Computed values

r2SCAN+rVV10 run on bare m-ZrO2(-111) surface, C atom (bonded to 3 H and N; C-N 1.43 Å) of intact adsorbed Ta(NMe2)5, coverage 0.75 per nm² (remark: partly dissociated, with a bond stretched by over 18%) finished: shortest C-H bond distance = 1.09 Å, max. C-H bond distance = 1.10 Å, vertical offset Δz from the highest non-H atom of the pre-adsorption surface = 1.6 Å
DFT (LDA) run on polar orthorhombic (Pca21) HfO2 with Al on 6.25% of the cation sites and Mo on 3.12% of the cation sites, stress-free, one quasi-random Hf29Al2MoO64 cell (remark: not checked against measurements) finished: calculated VBM–CBM gap (counting any defect levels) = 1.9 eV